First-principles data

Within r2SCAN+rVV10, the band of the O-H stretch of hydrogen-bonded OH bonded to Si (the 3rd highest in wavenumber of 3 such; one mode per cell) at the reacting site before the step O-H* + (O)2Hf(NEtMe)2* → (O)3Hf(NEtMe)* + HNEtMe (earlier: Hf(NEtMe)4 binds at O-H and loses NEtMe as HNEtMe, then the grafted group loses NEtMe as HNEtMe to another O-H) on amorphous SiO₂ surface with 4.1 OH groups per nm² (1.5 nm² cell) (remark: not checked against measurements; one small patch, and a learned potential made the glass) is found to have an IR intensity per cell with the field normal to the surface of 0.0 km/mol.